With r2SCAN+rVV10, we obtain for a polar o-phase (Pca21) ZrO2 (100) film with 3 layers of metal ions and vacuum on both sides (polar axis c, bare) (remark: not checked against measurements; it may have no barrier to the lower form; only metastable) an interlayer spacing between cation layers 1 and 2 (numbered from the surface with the higher vacuum level) of 2.602 Å and an interlayer spacing between cation layers 2 and 3 (numbered from the surface with the higher vacuum level) of 2.693 Å.
Calculations on a free-standing slab model of the (100) surface of polar orthorhombic Pmn2_1 HfO2 containing 8 cation layers (indexed on a 3.4 × 5.1 × 3.8 Å cell, with 2 H2O taken up on each face per 39 Å² cell) with r2SCAN+rVV10 (remark: not checked against measurements) yield a cation layer 1–2 spacing (surface layer = 1, avg. of both sides) of 1.621 Å, a cation layer 2–3 spacing (surface layer = 1, avg. of both sides) of 1.738 Å, a cation layer 3–4 spacing (surface layer = 1, avg. of both sides) of 1.681 Å and a cation layer 4–5 spacing (surface layer = 1, avg. of both sides) of 1.724 Å.
Calculations on an unsupported 8-cation-layer slab model of the (01-12) surface of α-Al2O3 (corundum, R-3c) (indexed on a 4.8 × 4.8 × 13.0 Å cell, with 1 × (O replaced by 2 Cl) on each face per 24 Å² cell) with r2SCAN+rVV10 (remark: not checked against measurements) yield a cation layer 1–2 spacing (surface layer = 1, avg. of both sides) of 1.878 Å, a cation layer 2–3 spacing (surface layer = 1, avg. of both sides) of 2.027 Å, a cation layer 3–4 spacing (surface layer = 1, avg. of both sides) of 1.422 Å and a cation layer 4–5 spacing (surface layer = 1, avg. of both sides) of 2.052 Å.